Simulation summary

Ge5Si3 (space group Cm, #8), neutral germanium vacancy defect (Vac_Ge) (site 1 of 5), 32-atom cell, Si-rich growth conditions
functional: PET-MAD-S 1.6 (machine-learned potential)
E_form: 3.08 eV

InGaNAs (space group P3m1), (11-20) surface, 7.4 Å film
functional: PBE
surface energy: -0.19 J/m2